Computed values

Sm2Co6NiSi4 (samarium cobalt nickel silicide) (space group R-3m) by DFT-PBE -> volume per atom 16.1 Å3/atom
PtNi3SiGe3 (space group Pm), (001) in-plane biaxial strain of -2% by DFT-PBEsol -> theoretical E_gap 0.00 eV